formula	space group	method	ΔE$_f$ [eV per atom]
tetragonal Rh$_4$CuAl$_5$	P4/mmm	PBEsol	-0.92
monoclinic PdAu$_2$Sn$_2$	C2/c	r2SCAN	-0.18